Simulation summary

ZrS2Br2 in P-1, sheet, 1 layer / rev-vdW-DF2 / average electron effective mass: 2.65 mₑ
CsSnS3 in P-1, (110) face, t_film = 7.2 Å / hybrid DFT (HSE06) / calculated E_g^dir: 3.170 eV [measured: bulk CsSnS3 (triclinic, P-1): band gap = 2.44 eV]
In5Bi in R32 / DFT (r2SCAN) / near-Fermi-level density of states (DOS, window half-width ≈ 0.2 eV): 0.434 states/eV per atom
Sc4AgIn2Ga in R-3m, (10-10) face, t_film = 4.2 Å / WC / near-Fermi-level density of states (DOS, window half-width ≈ 0.2 eV): 1.169 states/eV per atom
wurtzite-stannite Cu2ZnGeS4 in Pmn2_1, Ca_{Cu} defect, substitution level 1/8 / r2SCAN+rVV10 (remark: doubtful: it includes the strain energy of another functional's geometry) / substitutional energy: -1.56 eV
BaGa3Si in I4mm, neutral Si_{Ga} defect (4-fold site), 45 atoms per supercell, pure elements as reference / PBEsol+D3 (remark: doubtful: it includes the strain energy of another functional's geometry) / E_f: 0.55 eV
cubic CaSiO3 perovskite in Pm-3m, Pb substituting for Ca, 12.5% Pb / hybrid DFT (HSE06) / length of lattice vector a: 3.585 angstrom / ⟨d⟩ from the doped site to its 12 NNs: 2.585 angstrom / relative change in volume per atom: 1.527 %
La2CoNiO6 in R-3, (11-20) face, t_film = 10.9 Å / DFT (PBEsol) / near-Fermi-level density of states (DOS, window half-width ≈ 0.2 eV): 0.583 states/eV per atom / largest local spin magnetic moment μ_spin: 1.391 μ_B